Compound & Case & Theory & Mean distance from Be to 3 N neighbours (for the defect's Be) [Å] \\
\hline
GaN & P replacing N neighboring Be in an interstitial position (P(N)–Be(i)), defect charge +2, Cs point symmetry & PBEsol at r2SCAN's lattice & 1.716 \\